Calculated properties

In2S2Se (100) (C2, no. 5), 19.8 Å film
functional: r2SCAN+D3(BJ)
electron affinity: 5.47 eV

ordered AlP0.75As0.25 (010) (Cm, no. 8), 5.9 Å film
functional: PET-MAD-S 1.6 (machine-learned potential)
surface energy: 0.99 J/m2